Simulation summary

The (010) facet of intermetallic Y<sub>2</sub>Cu<sub>2</sub>Ga in C2/c, monoclinic (10.8 Å thick film) was studied in rMS-RPBEl (remark: doubtful: it includes the strain energy of another functional's geometry), where its γ<sub>surf</sub> equals 1.25 J m⁻².